Simulation summary

RbNaPb2As2 in P3m1, (11-20) surface, 8.5 Å film by MS1 => ionization potential 3.26 eV
ordered Cd<sub>0.5</sub>Hg<sub>0.5</sub>S, (100) slab, t<sub>film</sub> ≈ 10 Å, surface ∥ parent {110}_cubic by TASK => ionization potential 5.93 eV
trigonal BiCsGaH in P3m1, #156, (11-20) surface plane, film thickness 11.3 Å by GGA-PBEsol => ionization potential 3.67 eV
monoclinic Ge<sub>4</sub>SSe<sub>2</sub>Te in Pm, #6, freestanding sheet, 1 ML by rVV10 => ionization potential 4.71 eV
MgHgTe2 in Pmn21, (100) surface, 6.9 Å film by r²SCAN => ionization potential 5.49 eV
tetragonal H<sub>4</sub>N<sub>2</sub>Sr in I4<sub>1</sub>/amd, #141, (001) surface plane, film thickness 8.2 Å by r²SCAN => ionization potential 4.04 eV
SnSiGe2 in P-3m1, (10-10) surface, 14.3 Å film, hydrogen-capped by GGA-PBEsol => ionization potential 4.27 eV
rhombohedral Cl<sub>6</sub>HfLi<sub>2</sub> in R-3, #148, freestanding sheet, 2-layer stack by HSE06+D3 => ionization potential 9.11 eV
Li2CaBr4 in C2/m, (110) surface, 8.1 Å film by HISS => ionization potential 8.29 eV
delafossite CuO<sub>2</sub>Sc in R-3m, #166, (11-20) surface plane, film thickness 4.8 Å by vdW-DF3-opt2 => ionization potential 4.44 eV
Hg3Zn2Te5 in C2, (100) surface, 5.0 Å film by r²SCAN+D3(BJ) => ionization potential 5.22 eV
orthorhombic Al<sub>4</sub>As<sub>3</sub>InP<sub>2</sub> in Imm2, #44, (100) surface plane, film thickness 6.0 Å by TASK => ionization potential 5.31 eV
rhombohedral BaF<sub>6</sub>Si in R-3m, #166, (11-20) surface plane, film thickness 10.8 Å by r²SCAN => ionization potential 9.11 eV
tetragonal CsNaTe in P4/nmm, #129, (100) surface plane, film thickness 7.9 Å by MVS => ionization potential 4.08 eV
monoclinic ordered AlP<sub>0.4</sub>As<sub>0.6</sub> in C2, #5, (100) surface plane, film thickness 17.7 Å by LDA => ionization potential 5.06 eV
Mo2SeTe3 in P2/m, sheet, 4 layers by r²SCAN+rVV10 => ionization potential 5.04 eV